{"formula": "Mo3S12Sr2W", "sg": "C2, #5", "xc": "PBEsol", "remark": "doubtful: the cell and its end members may not have kept one structure", "enthalpy of mixing ΔH_mix from the C2/m end members SrW2S6 and SrMo2S6 [meV atom⁻¹]": -0.755}